Computed values

formula; space group; case; method; electron affinity χ [eV]
Rb2NaLaF6; I4/m; (100) surface, 12.7 Å film; HISS; 1.09
BeCdSe2; I-42d; (110) surface, 8.0 Å film; DFT (r2SCAN); 3.52